r2SCAN run on SrMgAg2Zn2 [P-3m1] finished: bulk modulus K = 54 GPa
r2SCAN+rVV10 run on GeORb2Se2 [P-1, No. 2] finished: conduction-band effective mass = 0.40 m0
r2SCAN shifted to the HSE06 gap run on ordered Mg0.75Cd0.25O [Pmmm, No. 47] finished: threshold energy for direct absorption of 1 per micrometer = 4.63 eV, calculated offset of the absorption onset above the band gap = 1.19 eV, threshold energy for direct absorption of 10 per micrometer = 5.13 eV, direct-transition absorption coefficient α(589 nm) = 0.00 per μm, η_max of an ideal 0.5 μm thick solar cell (direct transitions only) = 0.0 %
r2SCAN run on Ba3Mo2N8Sr3 [P212121, No. 19] finished: average partial charge on barium by Bader partitioning = 1.42 e, average partial charge on strontium by Bader partitioning = 1.50 e, average partial charge on molybdenum by Bader partitioning = 2.06 e, average partial charge on nitrogen by Bader partitioning = -1.61 e